We ran HSE06 hybrid DFT on cubic Ti₄BN₃ [Pm3̄m, no. 221] and found that its K0 is 281 GPa.
We ran SevenNet-0 (machine-learned potential) on tetragonal Rb₂CsNbS₄ [I4̄2m, no. 121] (remark: doubtful: it relaxed to a cell whose proportions differ from the given one's by over 8%) and found that its K0 is 13 GPa.
We ran DFT (PBEsol) on trigonal BaInAs [P3m1, no. 156] and found that its K0 is 36 GPa.
When tetragonal ordered ZnS₀.₇₅Te₀.₂₅ [I4̄2m, no. 121] is calculated with Stillinger-Weber (force field), the K0 is 85 GPa.
We ran DFT (PBEsol) on monoclinic NbTaC [P2₁/m, no. 11] and found that its K0 is 253 GPa.
When RhPS [P213] is calculated with PET-OMAD-S (machine-learned potential), the K0 is 166 GPa.
We ran DFT (PBEsol) on cubic CaMg₂La [Fm3̄m, no. 225] and found that its K0 is 32 GPa.
When tetragonal aluminum monoxycarbide [P4̄m2, no. 115] is calculated with MACE-MPA-0 (machine-learned potential), the K0 is 174 GPa.
When trigonal KMgSbCl₆ [P312, no. 149] is calculated with PET-MAD-S 1.6 (machine-learned potential), the K0 is 17 GPa.
When monoclinic MgZnSb₂O₇ [C2, no. 5] is calculated with DFT (PBEsol), the K0 is 76 GPa.
When Li6TePo2 [Immm] is calculated with PET-MAD-S 1.6 (machine-learned potential), the K0 is 25 GPa.
We ran DFT (PBEsol) on Sc2GaN3 [Pmmn] and found that its K0 is 215 GPa.